{"compound": "TiAuZn6", "space_group": "P4/mmm", "method": "r²SCAN", "plasma frequency ωp [eV]": 4.93, "square root of the mean-square Fermi velocity [×10⁵ m/s]": 6.42, "interconnect figure of merit ρλ [×10⁻¹⁶ Ω m²]": 14.5, "minimum plasma frequency [eV]": 3.59, "Drude plasma energy (maximum over directions) [eV]": 5.48, "product of resistivity and electron mean free path along the most favourable axis [×10⁻¹⁶ Ω m²]": 12.4}
{"compound": "Sb2As", "space_group": "C2/m", "method": "r2SCAN+rVV10", "plasma frequency ωp [eV]": 8.59, "square root of the mean-square Fermi velocity [×10⁵ m/s]": 13.9, "interconnect figure of merit ρλ [×10⁻¹⁶ Ω m²]": 9.66, "minimum plasma frequency [eV]": 3.63, "Drude plasma energy (maximum over directions) [eV]": 10.24, "product of resistivity and electron mean free path along the most favourable axis [×10⁻¹⁶ Ω m²]": 7.00}
{"compound": "Mn2Co2NiPtAl2", "space_group": "P-4m2", "method": "r²SCAN", "plasma frequency ωp [eV]": 5.04, "square root of the mean-square Fermi velocity [×10⁵ m/s]": 7.80, "interconnect figure of merit ρλ [×10⁻¹⁶ Ω m²]": 15.5, "minimum plasma frequency [eV]": 5.00, "Drude plasma energy (maximum over directions) [eV]": 5.11, "product of resistivity and electron mean free path along the most favourable axis [×10⁻¹⁶ Ω m²]": 15.4}
{"compound": "Pd3Bi2As2", "space_group": "P21/c", "method": "r²SCAN", "plasma frequency ωp [eV]": 3.52, "square root of the mean-square Fermi velocity [×10⁵ m/s]": 4.53, "interconnect figure of merit ρλ [×10⁻¹⁶ Ω m²]": 19.4, "minimum plasma frequency [eV]": 3.39, "Drude plasma energy (maximum over directions) [eV]": 3.61, "product of resistivity and electron mean free path along the most favourable axis [×10⁻¹⁶ Ω m²]": 18.5}
{"compound": "Ca3Zn4Si4", "space_group": "Immm", "method": "r²SCAN", "plasma frequency ωp [eV]": 2.49, "square root of the mean-square Fermi velocity [×10⁵ m/s]": 5.47, "interconnect figure of merit ρλ [×10⁻¹⁶ Ω m²]": 48.0, "minimum plasma frequency [eV]": 1.25, "Drude plasma energy (maximum over directions) [eV]": 3.58, "product of resistivity and electron mean free path along the most favourable axis [×10⁻¹⁶ Ω m²]": 25.3}
{"compound": "SrRh2Zn9", "space_group": "I41/amd", "method": "r²SCAN", "plasma frequency ωp [eV]": 3.61, "square root of the mean-square Fermi velocity [×10⁵ m/s]": 4.39, "interconnect figure of merit ρλ [×10⁻¹⁶ Ω m²]": 18.4, "minimum plasma frequency [eV]": 3.54, "Drude plasma energy (maximum over directions) [eV]": 3.74, "product of resistivity and electron mean free path along the most favourable axis [×10⁻¹⁶ Ω m²]": 17.8}
{"compound": "HfNiRhGa", "space_group": "F-43m", "method": "r²SCAN", "plasma frequency ωp [eV]": 2.47, "square root of the mean-square Fermi velocity [×10⁵ m/s]": 2.98, "interconnect figure of merit ρλ [×10⁻¹⁶ Ω m²]": 26.3}
{"compound": "NiRuP4", "space_group": "P2/m", "method": "r²SCAN", "plasma frequency ωp [eV]": 2.94, "square root of the mean-square Fermi velocity [×10⁵ m/s]": 3.92, "interconnect figure of merit ρλ [×10⁻¹⁶ Ω m²]": 26.5, "minimum plasma frequency [eV]": 2.41, "Drude plasma energy (maximum over directions) [eV]": 3.41, "product of resistivity and electron mean free path along the most favourable axis [×10⁻¹⁶ Ω m²]": 22.2}
{"compound": "Ta2Rh5Ga", "space_group": "Pbam", "method": "r²SCAN", "plasma frequency ωp [eV]": 1.70, "square root of the mean-square Fermi velocity [×10⁵ m/s]": 3.58, "interconnect figure of merit ρλ [×10⁻¹⁶ Ω m²]": 64.4, "minimum plasma frequency [eV]": 1.44, "Drude plasma energy (maximum over directions) [eV]": 2.05, "product of resistivity and electron mean free path along the most favourable axis [×10⁻¹⁶ Ω m²]": 43.8}
{"compound": "SmPtSn", "space_group": "P-62m", "method": "r²SCAN", "plasma frequency ωp [eV]": 2.68, "square root of the mean-square Fermi velocity [×10⁵ m/s]": 4.65, "interconnect figure of merit ρλ [×10⁻¹⁶ Ω m²]": 32.6, "minimum plasma frequency [eV]": 2.14, "Drude plasma energy (maximum over directions) [eV]": 3.53, "product of resistivity and electron mean free path along the most favourable axis [×10⁻¹⁶ Ω m²]": 18.7}
{"compound": "Hf3RuGa3", "space_group": "Cmcm", "method": "r²SCAN", "plasma frequency ωp [eV]": 3.99, "square root of the mean-square Fermi velocity [×10⁵ m/s]": 4.69, "interconnect figure of merit ρλ [×10⁻¹⁶ Ω m²]": 15.4, "minimum plasma frequency [eV]": 3.06, "Drude plasma energy (maximum over directions) [eV]": 5.38, "product of resistivity and electron mean free path along the most favourable axis [×10⁻¹⁶ Ω m²]": 8.48}
{"compound": "Ni15Zn4Sn", "space_group": "P4/mmm", "method": "r²SCAN", "plasma frequency ωp [eV]": 3.94, "square root of the mean-square Fermi velocity [×10⁵ m/s]": 3.23, "interconnect figure of merit ρλ [×10⁻¹⁶ Ω m²]": 12.2, "minimum plasma frequency [eV]": 3.27, "Drude plasma energy (maximum over directions) [eV]": 4.23, "product of resistivity and electron mean free path along the most favourable axis [×10⁻¹⁶ Ω m²]": 10.4}
{"compound": "Mg3Pd3Zn2", "space_group": "Immm", "method": "r²SCAN", "plasma frequency ωp [eV]": 5.95, "square root of the mean-square Fermi velocity [×10⁵ m/s]": 9.14, "interconnect figure of merit ρλ [×10⁻¹⁶ Ω m²]": 13.3, "minimum plasma frequency [eV]": 4.70, "Drude plasma energy (maximum over directions) [eV]": 6.89, "product of resistivity and electron mean free path along the most favourable axis [×10⁻¹⁶ Ω m²]": 10.2}
{"compound": "Bi2CdNpO8", "space_group": "Cmmm", "method": "r²SCAN", "plasma frequency ωp [eV]": 1.26, "square root of the mean-square Fermi velocity [×10⁵ m/s]": 2.58, "interconnect figure of merit ρλ [×10⁻¹⁶ Ω m²]": 93.8, "minimum plasma frequency [eV]": 0.75, "Drude plasma energy (maximum over directions) [eV]": 1.85, "product of resistivity and electron mean free path along the most favourable axis [×10⁻¹⁶ Ω m²]": 49.7}
{"compound": "CaHfZn2", "space_group": "P4/mmm", "method": "r²SCAN", "plasma frequency ωp [eV]": 3.95, "square root of the mean-square Fermi velocity [×10⁵ m/s]": 5.72, "interconnect figure of merit ρλ [×10⁻¹⁶ Ω m²]": 18.5, "minimum plasma frequency [eV]": 2.41, "Drude plasma energy (maximum over directions) [eV]": 4.53, "product of resistivity and electron mean free path along the most favourable axis [×10⁻¹⁶ Ω m²]": 14.3}
{"compound": "BaSrBi", "space_group": "P4/nmm", "method": "r2SCAN+rVV10", "plasma frequency ωp [eV]": 0.24, "square root of the mean-square Fermi velocity [×10⁵ m/s]": 1.94, "minimum plasma frequency [eV]": 0.16, "Drude plasma energy (maximum over directions) [eV]": 0.27}
{"compound": "La2Pd2Sn", "space_group": "Immm", "method": "r²SCAN", "plasma frequency ωp [eV]": 2.37, "square root of the mean-square Fermi velocity [×10⁵ m/s]": 4.25, "interconnect figure of merit ρλ [×10⁻¹⁶ Ω m²]": 39.7, "minimum plasma frequency [eV]": 2.15, "Drude plasma energy (maximum over directions) [eV]": 2.62, "product of resistivity and electron mean free path along the most favourable axis [×10⁻¹⁶ Ω m²]": 35.7}
{"compound": "Y2Pd6Si", "space_group": "R-3m", "method": "r²SCAN", "plasma frequency ωp [eV]": 4.48, "square root of the mean-square Fermi velocity [×10⁵ m/s]": 6.52, "interconnect figure of merit ρλ [×10⁻¹⁶ Ω m²]": 17.3, "minimum plasma frequency [eV]": 3.54, "Drude plasma energy (maximum over directions) [eV]": 5.92, "product of resistivity and electron mean free path along the most favourable axis [×10⁻¹⁶ Ω m²]": 10.7}
{"compound": "Sr2Cu4Zn3Ga", "space_group": "P-4m2", "method": "r²SCAN", "plasma frequency ωp [eV]": 4.88, "square root of the mean-square Fermi velocity [×10⁵ m/s]": 6.34, "interconnect figure of merit ρλ [×10⁻¹⁶ Ω m²]": 14.2, "minimum plasma frequency [eV]": 3.92, "Drude plasma energy (maximum over directions) [eV]": 5.30, "product of resistivity and electron mean free path along the most favourable axis [×10⁻¹⁶ Ω m²]": 11.8}
{"compound": "BaAu3Ga4", "space_group": "P4/mmm", "method": "r²SCAN", "plasma frequency ωp [eV]": 5.57, "square root of the mean-square Fermi velocity [×10⁵ m/s]": 8.43, "interconnect figure of merit ρλ [×10⁻¹⁶ Ω m²]": 14.0, "minimum plasma frequency [eV]": 3.67, "Drude plasma energy (maximum over directions) [eV]": 6.31, "product of resistivity and electron mean free path along the most favourable axis [×10⁻¹⁶ Ω m²]": 10.9}
{"compound": "Ir2Zn6Ga", "space_group": "C2/m", "method": "r²SCAN", "plasma frequency ωp [eV]": 5.54, "square root of the mean-square Fermi velocity [×10⁵ m/s]": 7.32, "interconnect figure of merit ρλ [×10⁻¹⁶ Ω m²]": 12.2, "minimum plasma frequency [eV]": 4.69, "Drude plasma energy (maximum over directions) [eV]": 6.83, "product of resistivity and electron mean free path along the most favourable axis [×10⁻¹⁶ Ω m²]": 8.83}
{"compound": "Zr2Rh3Ge", "space_group": "P63/mmc", "method": "r²SCAN", "plasma frequency ωp [eV]": 3.35, "square root of the mean-square Fermi velocity [×10⁵ m/s]": 3.47, "interconnect figure of merit ρλ [×10⁻¹⁶ Ω m²]": 16.3, "minimum plasma frequency [eV]": 2.75, "Drude plasma energy (maximum over directions) [eV]": 4.32, "product of resistivity and electron mean free path along the most favourable axis [×10⁻¹⁶ Ω m²]": 10.3}
{"compound": "Pd5Au7", "space_group": "C2/m", "method": "r²SCAN", "plasma frequency ωp [eV]": 5.58, "square root of the mean-square Fermi velocity [×10⁵ m/s]": 7.59, "interconnect figure of merit ρλ [×10⁻¹⁶ Ω m²]": 12.3, "minimum plasma frequency [eV]": 4.91, "Drude plasma energy (maximum over directions) [eV]": 5.98, "product of resistivity and electron mean free path along the most favourable axis [×10⁻¹⁶ Ω m²]": 9.92}
{"compound": "Rh2CoGa", "space_group": "P4/mmm", "method": "r²SCAN", "plasma frequency ωp [eV]": 4.44, "square root of the mean-square Fermi velocity [×10⁵ m/s]": 4.39, "interconnect figure of merit ρλ [×10⁻¹⁶ Ω m²]": 13.0, "minimum plasma frequency [eV]": 4.32, "Drude plasma energy (maximum over directions) [eV]": 4.68, "product of resistivity and electron mean free path along the most favourable axis [×10⁻¹⁶ Ω m²]": 12.0}